## the gas-phase abstraction Al(CH3CH(CH3)O)(CH3)2 + Cl → Al(CH3CH(CH2)O)(CH3)2 + HCl
collision-limit rate theory on r2SCAN-D4//ωB97X-D3(BJ) results
remark: no saddle was found, and the real rate may be far lower; the pair may be trapped as a complex
base-10 logarithm of an upper limit to the limiting high-pressure rate constant k_∞ in cm³ molecule⁻¹ s⁻¹ at 100 °C: -9.4
base-10 logarithm of an upper limit to the limiting high-pressure rate constant k_∞ in cm³ molecule⁻¹ s⁻¹ at 200 °C: -9.3
base-10 logarithm of an upper limit to the limiting high-pressure rate constant k_∞ in cm³ molecule⁻¹ s⁻¹ at 300 °C: -9.3
base-10 logarithm of an upper limit to the limiting high-pressure rate constant k_∞ in cm³ molecule⁻¹ s⁻¹ at 400 °C: -9.2

## the aqueous conversion of [VO(C6H6O7)(OH)(H2O)] (distorted octahedral, singlet, ligand bound by 1 alcohol O and 2 carboxyl O, protonated at carboxyl O ×2) to [VO(C6H7O7)(OH)2] (octahedral, singlet, ligand bound by 1 alcohol OH and 2 carboxyl O, protonated at carboxyl O ×2 and coordinated alcohol O), balanced by liquid water; ligand, in any protonation state: citrate
LC-ωPBE-D3(BJ)/SMD//B3LYP-D4 with no outer waters results
remark: not checked against measurements
standard-state Gibbs free energy change (25 °C): 6.7 kJ mol⁻¹

## wurtzite aluminum nitride (P6_3mc), carbon-carbon pair (CN–CN), charge +1, spin 1/2, about Cs symmetry, nucleus: Al with 3 N at 1.87 to 1.90 Å and 1 C at 2.04 Å, 2.04 Å from the atom with the most spin, mean of 2 alike
hybrid DFT (HSE06) results
remark: this charge is never the stable one; the isotropic part lacks core polarization
smallest-magnitude principal value of the ²⁷Al hyperfine tensor: 56.9 MHz
principal ²⁷Al hyperfine coupling of second-largest magnitude: 57.8 MHz
aluminum-27 A-tensor principal value with the largest magnitude: 87.6 MHz

## InSb (F-43m) at a substitutional Zn doping level of 9.0×10²⁰ cm⁻³ (In-site dopant fraction x = 6.25%), regular array of uncharged dopant atoms, r2SCAN+rVV10-optimized cell of the undoped host, spin-orbit effects omitted
DFT (r2SCAN) results
remark: not checked against measurements
hole Fermi energy (E_v − E_F) with the acceptors replaced by host atoms and their holes compensated by jellium: 0.305 eV

## bare NiSi(010), in the setting Pnma, whose b is the shortest axis, surface Ni atom (bonded to 4 Si, and to C of the adsorbate; 0.2 Å above the adsorbate-free surface's top heavy atom) beside intact adsorbed Cr(CO)6, coverage 0.89 per nm²
r2SCAN ΔSCF on r2SCAN+rVV10 geometries results
remark: its lab check passed, but had no case like this; the thin slab distorts; the surface is metastable, as it has a lower form; its calibration, in a metal, may not carry over; at best metastable, as a reacted form is lower
binding energy of the Ni 2p3/2 photoemission line (zero at the Fermi level, calibrated using one measured line): 852.99 eV

## H-terminated Ge(111), reaction GeH3SiH3(g) + H* → SiH3* + GeH4(g) (exchange with a surface group; the two bonds swap partners) at a surface Ge atom, 1.25 nm² surface cell
r2SCAN+rVV10 results
ZPE shift of the forward reaction barrier, from the adsorbed state: -0.06 eV
zero-point energy correction to the transition-state energy relative to the separated reactants: -0.03 eV
zero-point energy correction to the adsorption energy before reaction: 0.02 eV
ΔZPE of reaction (separated reactants → separated products): -0.01 eV

## H diffusion along the coincidence-site-lattice interface between Mo(110) and N-terminated TiN(111), 14:13 coincidence cell, rotation angle 0.8°, TiN strained by 0.2% and -2.7%
RPBE results
remark: the same calculation in r2SCAN missed its lab check; an idealized interface
Q ∥ [-111] (incl. any defect formation): 0.66 eV
Q ∥ [1-12] (incl. any defect formation): 0.66 eV
activation energy difference relative to bulk diffusion, along the easiest direction: 0.51 eV
lowest grain-boundary diffusion activation energy relative to bulk, including the segregation energy: -0.19 eV

## a shorted capacitor of wurtzite Al0.67Sc0.33N (0001) between Mo(110) electrodes, 8 cation planes thick, ordered alloy with zigzag chains of the rarer cation, bcc Mo strained to fit the film, single domain, with 1/3 F added for each outermost cation at its top interface
PBEsol on r2SCAN+rVV10 geometries results
remark: not checked against measurements; an interface reacted; such voltages were far off in lab checks, mostly with the wrong sign
built-in voltage V_bi (top minus bottom electron barrier, D = 0): 0.03 V